First-principles data

transition-state theory on HSE06-D3(BJ)//r2SCAN+rVV10 run on α-cristobalite SiO2(101) with 4.9 F per nm², etch step (*O)2SiF2 + CF4(g) → (*O)SiF3 + *OCF3 (CF4 breaking the Si-O back bond; once the site has reacted with 1 HF), 1.63 nm² cell (remark: r2SCAN+rVV10 missed its lab check on barriers) finished: log₁₀ of the barrier-crossing rate (s⁻¹ per free site) from the gas phase at 25 °C and 1 Torr = -58.2, log₁₀ of the barrier-crossing rate (s⁻¹ per free site) from the gas phase at 250 °C and 1 Torr = -32.5, log₁₀ of the barrier-crossing rate (s⁻¹ per free site) from the gas phase at 600 °C and 1 Torr = -18.7, base-10 logarithm of the first-order rate constant in s⁻¹ for reaction of the adsorbed reactant at 25 °C = -49.6